Calculated properties

[r²SCAN+rVV10] amorphous Y2Si2O7 network, one Ar atom, at one cell's bottleneck, in a ring of 2 Y, 3 Si and 5 O atoms, centred 1.68 Å from the nearest atom of the undisturbed glass, closest contact Ar to O 2.43 Å (remark: a learned potential made the glass): jump length across the barrier = 3.8 Å, maximum host-atom displacement between the endpoints of the migration step = 0.6 Å, single-hop migration barrier from the shallower site (coarser settings) = 1.29 eV, E_m of that single hop from its lower-energy site (coarser settings) = 2.25 eV
[TASK on r²SCAN geometries] BP (F-43m) with 3.12% of the P atoms replaced by C (1.3×10²¹ cm⁻³), neutral dopants in a periodic supercell, undoped r2SCAN lattice parameters, without SOC (remark: the same calculation in HSE06 missed its lab check): computed E_g(doped) − E_g(undoped), taken between host-like band edges = -0.005 eV
[r²SCAN] A-type La2O3, fluorine-silicon pair (F_O–Si_La), charge +2, at a 6-fold site of O, Cs symmetry, local vibrational mode: the highest of 4: fractional contribution of the defect's silicon atom to the kinetic energy of the mode = 0.47, kinetic energy distribution (KED) fraction for the more strongly contributing of 2 O atoms located 1.65 Å from the defect Si = 0.33, fraction of the mode's kinetic energy on an O atom 1.65 Å from the defect's Si (smaller fraction of 2 such atoms) = 0.16, vibration angle of the defect's Si atom with respect to the c-axis = 88 deg
[r²SCAN with half a core hole] InGaZnO4 (amorphous, quench rate = 270 K/ps), O atom (neighbours Ga at 1.93 Å (which has 5 O), Zn at 2.03 Å (5 O), In at 2.12 Å (6 O), In at 2.28 Å (6 O)), quenched configuration 5, free of defects, after an energy-lowering rearrangement, broadening width 1 eV, measured ZnO peak used as the energy calibration standard (remark: not checked against measurements; a learned potential made the glass): O K-edge absorption intensity at the top of peak 1 of 2 (as a cross section) = 1.39 Mb, O K-edge XANES peak height (absolute cross section, 2nd of 2 peaks) = 0.86 Mb
[PBEsol ΔSCF on HSE06+D3(BJ) geometries] monolayer MoS2 capped with amorphous HfO2, O atom (bonded to 4 Hf at 2.09 to 2.39 Å; 4.6 Å from the defect's centre; 5.1 Å into the amorphous HfO2 from the other interface) at an O vacancy (charge +2; 4.2 Å into the amorphous HfO2 from the interface) in a stack (remark: atoms' shifts narrowly missed their lab check; one small model of the interface): E_B(O 1s, with defect) − E_B(O 1s, same atom without defect) = 0.47 eV, initial-state contribution to the O 1s core-level shift relative to the same atom without the defect = 0.62 eV, O 1s chemical shift due to final-state effects, relative to the same atom in the defect-free system = -0.15 eV
[RPBE//rev-vdW-DF2] loss of one O atom from adsorbed MoOF4 to the Mo(110) surface, leaving MoF4* and O*, at an oxygen precoverage of 10.7 atoms per nm², surface cell area 1.12 nm² (remark: the layer has a lower arrangement that the search missed; the layer rearranges into a higher form than its reference, and a lower one may exist): energy of the activated complex relative to the reactant in the gas phase = 1.19 eV, TS energy shift, covered minus clean surface, gas-referenced = 3.10 eV
[HSE06] 3C-SiC in F-43m, interstitial Si, 3C polytype, charge +3, spin 1/2, about C3v symmetry, nucleus: C with 4 Si at 1.87 to 1.89 Å, 5.65 Å from the atom with the most spin, mean of 4 alike (remark: the cell is far too small for this state): principal ¹³C hyperfine coupling constant of smallest magnitude = 17.5 MHz, principal ¹³C hyperfine coupling constant of intermediate magnitude = 17.5 MHz, principal ¹³C hyperfine coupling constant of largest magnitude = 17.6 MHz, core-polarization contribution to the ¹³C isotropic hyperfine coupling constant = 0.55 MHz
[r²SCAN] hexagonal vanadium silicide VSi2 in P6_222, #180, B bound to the Si vacancy, boron with 5 Si and 5 V in its coordination shell: energy quantum of the softest of the three localised boron vibrations with the host held fixed = 35 meV, energy quantum of the second-highest of the three localised boron vibrations with the host held fixed = 36 meV, highest vibrational mode energy ħω of B (host atoms fixed) = 44 meV
[r²SCAN ΔSCF on r²SCAN+rVV10 geometries] SiO2(101) (α-cristobalite, single SiOH: 4.9 nm⁻²), Cu atom (in C5HCuF6O2; bonded to 2 O, and to O of the surface) of the adsorbed product of the step O-H* + Cu(hfac)2 → O-Cu(hfac)* + Hhfac, adsorbed at an areal density of 0.61/nm² (remark: not checked against measurements; the product may have lower forms; about the mean of a spin-split line; functionals disagree widely; less sure for a transition metal in a compound): initial-state part of the Cu 2p3/2 shift (relative to Cu bonded to 2 O and 2 C in gaseous Cu(hfac)(vtms)) = 2.00 eV
[rev-vdW-DF2] an antiparallel bilayer of CdI2-type ZnBr2 on SnSe2 in AbC BaC stacking, sites lettered from the bottom, anions in capitals, strained to a common lattice (remark: not checked against measurements): VBM relative to the vacuum level above = -5.966 eV, CBM vs. vacuum (top surface) = -5.332 eV
[TASK on r²SCAN geometries] GaP (F-43m) with Al on 3.12% of the Ga sites (7.7×10²⁰ cm⁻³), periodic array of neutral dopants, at the undoped r2SCAN lattice, no spin-orbit coupling (remark: not checked against measurements): energy separation of the L valley from the lowest conduction band minimum in the undoped crystal = 0.232 eV, L-valley energy relative to the conduction band edge (doped minus undoped) = 0.023 eV, Γ-valley energy relative to the conduction band minimum in the undoped host = 0.797 eV, conduction valley shift (E_Γ − E_c)_doped − (E_Γ − E_c)_undoped = 0.086 eV
[r²SCAN+rVV10//rev-vdW-DF2] O* on Al/Rh-terminated RhAl(110) with 6.9 Al(CH3)* per nm², surface cell area 1.01 nm² (remark: the same calculation in rev-vdW-DF2 missed its lab check on clean surfaces; an adsorbed state may be short-lived): E_f (vs. H2O(g), H2(g)) = 0.72 eV, adsorption energy relative to that on the clean surface (positive = destabilized) = 1.31 eV
[r²SCAN] amorphous In-Ga-Zn oxide (In:Ga:Zn = 10:1:1), 60 In atoms, defect-free, quenched sample 7 (remark: not checked against measurements; a learned potential made the glass): σ of the initial-state In 1s CLS over atoms = 0.32 eV, lowest In 1s binding energy relative to the mean over In atoms (initial state) = -0.95 eV, highest In 1s binding energy shift from the atoms' average in the initial-state approximation = 0.82 eV
[ωB97M-V/C-PCM//B3LYP-D4] HO2⁻-mediated cleavage of the Si-N bond of the silicon nitride cluster model Si(NH2)F2-N(SiH3)2 in water, the O-O bond of HO2⁻ staying intact, explicit solvation by 3 further H2O, 1 mol dm⁻³ etchant, by an associative mechanism (remark: this method missed its lab check; no saddle was found, so a constrained structure stands in for it): first transition-state free energy referenced to the reactants at infinite separation (silicon–oxygen bond formation, 25 °C) = 24.5 kJ/mol
[DD-PBE0 on HSE06 geometries] monoclinic ZrO2, aluminum-carbon pair (Al_Zr–C_O), charge +2, spin 1/2, on the O site with 3 Zr at a mean 2.09 Å, about C1 symmetry, nucleus: Zr with 7 O at 2.03 to 2.36 Å, 3.41 Å from the atom with the most spin (remark: the isotropic part is numerically unsure by about 3 MHz; the isotropic part lacks core polarization): isotropic hyperfine parameter a for zirconium-91 = -6.54 MHz
[r²SCAN on r²SCAN+rVV10 geometries] SiOₓ glass (x = 1.75, simulated as Si40O70), reaction Si-O + H2 → Si-H + H-O of one molecule with one Si-O bond, lowest value found among bonds of this type (remark: barely checked against measurements; the glass is a bond-switching model; probably about 0.2 eV too low, to judge by coupled cluster on molecules): E_TS (vs. free gas + empty glass) = 1.91 eV
[PBEsol on rescaled r²SCAN geometries] NbP in I41md, free-standing 1.09 nm thick (112) film, 10 atomic layers, unlike faces with the top one Nb-terminated, with 3.4 F atoms/nm² adsorbed in an ordered layer on the top face, 300 K, current along [11-1] (remark: not checked against measurements; functionals differ widely on its moments): G_ball/W = 2.70 G₀/nm, ballistic Landauer conductance per cross-sectional area G/A = 0.193 ×10¹⁵ S/m², specific ballistic conductance (G/A) divided by its bulk value = 5.01, conductivity relative to bulk at the same constant relaxation time = 2.90, ballistic conductance relative to the clean film along the same crystal direction = 1.13
[HSE06 ΔSCF] GeO2 on Ge(001) (model 2), O atom (bonded to 2 Ge at 1.73 to 1.78 Å with an angle of 125°; 3.7 Å from the defect's centre; 1.7 Å into the amorphous GeO2 from the interface) at a Ge dangling bond (backed by three Ge) (charge -1; 0.3 Å into the amorphous GeO2 from the interface) in a stack (remark: atoms' shifts narrowly missed their lab check; one small model of the interface): ΔE_B(O 1s) referenced to the average line position inside the a-GeO2 layer without the defect = -1.16 eV
[ωB97M-V/SMD//B3LYP-D4 with 12 explicit outer waters] [Ru(C3H2O4)2(H2O)2]2- in aqueous media, octahedral, singlet, ligand bound by 4 carboxyl O; ligand, in any protonation state: malonate: intrinsic atomic orbital charge summed over the explicit outer waters = -0.49 e
[PBEsol ΔSCF on r²SCAN+rVV10 geometries] bare Rh(111), C atom (in C2H5N; bonded to 2 H and N, and to Rh of the surface) of the adsorbed product of the step NMe2* → MeN=CH2* + H* (earlier: NMe2 is adsorbed alone), coverage 1.01 per nm² (remark: its lab check passed, but had no case like this; the product may have lower forms): C 1s binding energy (referenced to the Fermi level, calibrated to one measured line) = 284.15 eV
[ωB97X-D3(BJ)] gas-phase reaction Hf(CH3O)3Cp + Si(OH)3(Si(OH)3) → Hf(Si(OH)3)(CH3O)2Cp + Si(OH)3(OCH3), second reactant: a molecular model of an oxygen vacancy, which is an Si-Si bond; surface modeled: silica: bond length r(Hf–O) (reactant 1, reacting bond) = 1.94 Å, Mayer bond order of the reacting Hf-O bond in the first reactant = 1.02, Hf partial charge in the first reactant (Hirshfeld scheme) = 0.73 e, length of the reacting Si–Si bond in the second reactant = 2.32 Å, MBO of the reacting Si–Si bond in reactant 2 = 0.88, Hirshfeld atomic charge of Si at the reaction center in reactant 2 = 0.42 e
[LDA on r²SCAN+rVV10 geometries] free-standing HfO2 slab (parent phase: monoclinic P21/c, orientation: (001), cation layers: 6), (2×1) surface supercell, unpassivated, 1 Nb_Hf + 1 N_O per 53 Å², dopants in the central layers (remark: not checked against measurements): ΔE_sol for host + monoclinic NbON → Nb-doped host + monoclinic HfO2 = 0.613 eV per Nb, doping-induced change in vacuum-level offset (absolute value) = 0.12 eV
[PBEsol] P21/c monoclinic phase of HfO2 with Y dopants on 12.5% of cation sites and W co-dopants on 6.25%, zero stress, one Hf26Y4W2O64 special quasirandom structure (SQS) (remark: not checked against measurements): pseudocubic short-axis length = 5.127 Å, intermediate pseudocubic lattice constant = 5.199 Å, largest pseudocubic lattice parameter = 5.287 Å
[HSE06 on r²SCAN+rVV10 geometries] wurtzite GaN with Sr on 4.17% of the cation sites and Si on 4.17% of the cation sites, stress-free, one quasi-random Ga44Sr2Si2N48 cell (remark: this method missed its lab check): computed E_gap (counting any defect levels) = 2.96 eV
[rev-vdW-DF2] adsorbed NH2 on Me-amd-precovered (2.5 nm⁻²) Ir(111), 1.61 nm² cell, Me-amd: N,N'-dimethylacetamidinate (remark: this method missed its lab check on clean surfaces): E_f (vs. NH3(g), H2(g)) = -0.17 eV
[r²SCAN] zinc-blende CdTe in F-43m, #216, lead dopant on a cadmium site, charge 0, atom: Te with 3 Cd at 2.83 Å and 1 Pb at 3.10 Å, 3.1 Å from the defect: net Bader charge on Te in the ground state = -0.63 e, change in Te Bader charge relative to the perfect crystal = -0.03 e
[HSE06] cubic Y2O3 in Ia-3, Hf on Y's site next to interstitial O, in its lowest form at each charge (remark: not checked against measurements): (+1/-1) charge transition level above the VBM at -1.5% hydrostatic volume change = 1.849 eV, (+1/-1) charge transition level above the VBM at +1.5% hydrostatic volume change = 1.845 eV, thermodynamic transition level +1/-1 above the valence band edge for -2% biaxial strain on (001), in the most stable defect orientation = 1.864 eV, thermodynamic transition level +1/-1 above the valence band edge for +2% biaxial strain on (001), in the most stable defect orientation = 1.834 eV, defect level E(+1/-1) − E_v in the most stable orientation, uniaxially stressed along [110] to -1% strain = 1.851 eV, defect level E(+1/-1) − E_v in the most stable orientation, uniaxially stressed along [110] to +1% strain = 1.856 eV
[r²SCAN-D4//ωB97X-D3(BJ)] gas-phase dissociative ionization e⁻ + Mg(tBu)2 → Mg(tBu)⁺ + tBu + 2 e⁻ (remark: not checked against measurements): thermodynamic threshold energy at 0 K = 7.86 eV
[r²SCAN-D4/SMD//B3LYP-D4] aqueous-phase oxidation of Si(OH)3-GeH3 (a model cluster for SiGe) with H2SO5 at the Si-Ge bond, 3 additional explicit water molecules, 1 M preassociated etchant, stepwise oxidation (remark: this method missed its lab check; the change with temperature is unreliable; ωB97M-V's barriers for Ge and SiGe are far above those from measured etch rates): log10 of the Eyring rate constant per bond (s⁻¹) at 80 °C and 1 M preassociated etchant = 2.8, log10 of the Eyring rate constant per bond (s⁻¹) at 130 °C and 1 M preassociated etchant = 3.0
[LDA] polar orthorhombic (Pca21) ZrO2 with Ba on 3.12% of the cation sites and W on 3.12% of the cation sites, stress-free, one quasi-random Zr30BaWO64 cell, lowest unconstrained path found for polarization reversal in 32 formula units (remark: not checked against measurements): ferroelectric switching energy barrier = 18.1 meV per formula unit
[HISS] hafnium zirconium oxide HfZrO4 in Pc, #7, fluorine-hydrogen pair (F_O–H_i), 1Hf+2Zr-coordinated O site (mean 2.11 Å), net spin polarization 0 μB in the +2 charge state and 1 μB in the +1 charge state (remark: one charge is never the lowest (negative U); the pair isn't bound at some charges; this method missed its lab check): (+1/+2) double donor level above the valence band = 5.81 eV, (+1/+2) double donor level below the conduction band = 0.69 eV
[RPBE//rev-vdW-DF2] SiH2I2 adsorbed at 4.0 N(CH3)2 nm⁻² precoverage on the Si-terminated tetragonal MoSi2(112) surface, surface cell area 1.24 nm² (remark: the same calculation in rev-vdW-DF2 missed its lab check on clean surfaces): adsorption energy ΔE_ads (exothermic negative) = 0.22 eV, adsorption energy relative to that on the clean surface (positive = destabilized) = 0.04 eV